Simulation summary

## alpha-aluminium oxide (space group R-3c, no. 167), ruthenium at the aluminum position (RuAl), charge +2, spin 3/2, about C3 symmetry, nucleus: Al with 6 O at 1.80 to 2.08 Å, 2.74 Å from the atom with the most spin
HSE results
remark: the isotropic part lacks core polarization
²⁷Al isotropic hyperfine coupling constant: 0.52 MHz
axial part b of the aluminum-27 hyperfine interaction (A∥ = A_iso + 2b): 0.83 MHz

## protolytic elimination of C2H6 from Al(C2H5)3 + HBr to form Al(C2H5)2Br in the gas phase
ωB97M-V//ωB97X-D3(BJ) results
quantum tunnelling correction factor at 100 °C from the Eckart model for the highest transition state: 1
quantum tunnelling correction factor at 200 °C from the Eckart model for the highest transition state: 1
quantum tunnelling correction factor at 300 °C from the Eckart model for the highest transition state: 1
quantum tunnelling correction factor at 400 °C from the Eckart model for the highest transition state: 1

## Ar at the Σ19 (116)[1-10] symmetric tilt grain boundary in bcc Mo, 0.61 nm² per solute atom
r²SCAN results
remark: not checked against measurements
free surface segregation energy E_seg (bulk Mo substitutional reference, most stable site on either fracture surface, exothermic negative): -8.60 eV

## α-cristobalite SiO2(101) slab bearing 4.9 single silanols (≡Si-OH) per square nanometer of surface, band of the bend of OH bonded to Si (mixed with the Si-O stretch of OH bonded to Si; motion of the slab's own bonds; 2 modes per cell) at the reacting site before the step O-H* + SiMe3(OEt) → O-SiMe2(OEt)* + CH4, cell area 1.6 nm²
rev-vdW-DF2 results
remark: such values missed their lab check in r2SCAN+rVV10
harmonic vibrational frequency (intensity-weighted average): 977 1/cm

## GaN (P63mc) with Y on 6.25% of the Ga sites (2.7×10²¹ cm⁻³), periodic array of neutral dopants, at the undoped r2SCAN lattice, no spin-orbit coupling
HSE06 on r2SCAN geometries results
remark: not checked against measurements
folding-corrected conduction band slope dE/dk relative to the undoped band's, at the energy one electron per dopant would fill up to: 0.97
Bloch character of the unfolded conduction band at the filling level for one electron per dopant atom: 88 %
Y-derived fraction of the conduction band (CB) at the nominal Fermi level for one electron per impurity: 3.7 %
site-projected conduction-band weight (replaced atom, before doping, at the level reached with one electron per dopant): 2.1 %

## SiH3N(CH3)2* → N(CH3)2* + SiH3* on Si-terminated Mo3Si(110) with 3.0 CO nm⁻² preadsorbed, surface cell area 1.35 nm²
harmonic transition-state theory on r2SCAN+rVV10//rev-vdW-DF2 results
remark: the same calculation in rev-vdW-DF2 missed its lab check on clean surfaces' barriers; may be too fast, as any rise to the separated fragments isn't counted
log10 of the forward rate coefficient in s⁻¹ at 200 °C: -4.7
log10 of the forward rate coefficient in s⁻¹ at 300 °C: -1.5
log10 of the forward rate coefficient in s⁻¹ at 400 °C: 0.7
log10 of the probability of reaction per impinging gas molecule at 300 °C, provided the layer does not block it: -0.1

## monoclinic ZrO2 (space group P21/c), Ga on Zr's site next to interstitial F, in its lowest form at each charge
DD-r2SCAN results
remark: not checked against measurements
lowest principal value of the elastic dipole tensor for q = -2, EF = E_VBM (positive = expansive): -8.1 eV
intermediate principal value of the elastic dipole tensor (positive = expansive) for charge state -2, Fermi level at the VBM: -4.0 eV
most positive principal value of the elastic dipole tensor for charge state -2, Fermi level pinned at the VBM (positive for an expansive defect): 7.0 eV

## TaN (space group P-6m2), free-standing 1.3 nm thick (0001) film, 9 atomic layers, both faces Ta-terminated, with 6.7 O atoms/nm² adsorbed in an ordered layer on the top face, 300 K, current along [11-20]
RPBE on rescaled r2SCAN geometries results
remark: not checked against measurements; a slightly lower magnetic state may exist; for the clean film: functionals differ widely on its moments
ballistic conductance relative to the clean film along the same crystal direction: 0.928

## amorphous multicomponent oxide with In, Ga and Zn cations in a mole ratio of 3:1:2, O atom (bonded to 2 In and 2 Zn; 3.68 Å from the defect) at interstitial H (charge -1; as a hydroxyl; nearest metals Ga at 2.3 Å, Zn at 2.5 Å, In at 2.6 Å, In at 2.8 Å and Zn at 2.8 Å)
r²SCAN results
remark: not checked against measurements; a learned potential made the glass; it may ionize in a larger cell; metals trap two of the electrons, and in HSE06 such forms are almost never as stable as charge +1; without the cell's charged background, about 0.2 eV higher per unit of positive charge; with the core hole its sign may differ
O 1s BE shift (initial state only) vs. mean O BE of the defect-free film: 0.06 eV
initial-state O 1s core-level shift (CLS) from the same atom's binding energy in the pristine structure: -0.27 eV

## a single Zn adatom on Ag(100)
GGA-PBEsol results
remark: the same calculation in r2SCAN+rVV10 missed its lab check on metal adatoms
adsorption energy relative to the free atom (negative = bound): -1.340 eV

## near-interface In_Si in a-SiO2/a-InGaZnO4 (model 2), 1.6 Å from interface 1 in a-SiO2, coordinated by 4 O
HISS results
remark: one site in one model; shallow levels aren't counted
stable charge q between the valence and conduction band edges of a-InGaZnO4: -1 e

## Ru(0001), with a quarter layer of O in hcp hollows (2×2), surface Ru atom (bonded to 9 Ru, and to Cl of the adsorbate; 1.2 Å below the adsorbate-free surface's top heavy atom) beside intact adsorbed WOCl4, coverage 0.99 per nm²
r2SCAN on r2SCAN+rVV10 geometries results
remark: at best metastable, as a reacted form is lower
atoms-in-molecules (AIM) charge on Ru in the ground state: 0.12 e
Q_Bader of Ru (final state, incl. core-hole charge): -0.18 e

## amorphous Zr2Al2O7, reaction Zr-O + HCl → Zr-Cl + H-O of one molecule with one Zr-O bond, at one 2.18 Å bond picked as typical, with the attacked Zr bonded to 7 O, and the leaving O to 1 Al and 3 Zr at angles of 99°, 99° and 131° to the bond
PBE0-D3(BJ) on r2SCAN+rVV10 geometries results
remark: a learned potential made the glass; the molecule falls apart with no barrier; the attacked bond doesn't fully break
theoretical Eg(Γ) of the product cell: 5.91 eV

## Al(N,N'-diisopropylacetamidinate)(C2H5)* → Al(C2H5)* + N,N'-diisopropylacetamidinate* on Al-terminated NiAl(100), iPr-amd: N,N'-diisopropylacetamidinate
harmonic transition-state theory on RPBE//rev-vdW-DF2 results
remark: DFT didn't follow the whole path
log10 of the forward rate coefficient in s⁻¹ at 200 °C: 5.1
log10 of the forward rate coefficient in s⁻¹ at 300 °C: 6.6
log10 of the forward rate coefficient in s⁻¹ at 400 °C: 7.6
lg(k_rev/s⁻¹) at 300 °C, site-normalised, unit coverages: -6.1

## amorphous In-Ga-Zn oxide (In:Ga:Zn = 3:2:1), O atom (bonded to 1 In, 2 Ga and 1 Zn at 1.88 to 2.25 Å), defect-free, quenched sample 5
HSE06 on r2SCAN geometries results
remark: such values missed their lab check; a learned potential made the glass
¹⁷O quadrupole coupling C_Q (eQV_zz/h): 3.88 MHz

## amorphous In-Ga oxide (In:Ga = 3:1), In atom (neighbours O at 2.10, 2.20, 2.20, 2.20 and 2.39 Å; H at 1.89 Å; nearest metal In at 3.04 Å; 1.89 Å from the defect) at an O vacancy holding one H (charge +1; as H on metal; the missing O was bonded to 3 In and 1 Ga; nearest metals In at 2.1 Å, In at 2.1 Å, Ga at 2.4 Å, In at 2.6 Å and In at 3.6 Å)
HSE06 on r2SCAN geometries results
remark: such values missed their lab check, which had only other elements; a learned potential made the glass
C_Q (e²qQ/h) of ¹¹⁵In: -92 MHz
EFG asymmetry parameter η: 0.45